First-principles data

## CeSnO4 (P4/mmm), -1.5% biaxial strain parallel to (001)
rev-vdW-DF2 results
volume per atom: 12.5 Å³ per atom

## ordered Hg0.2Zn0.8Te (I-4m2)
TM results
volume per atom: 29.1 Å³ per atom